AuPd5 (space group Cmmm, no. 65) | MACE-MPA-0 (machine-learned potential) | formation energy -0.03 eV per atom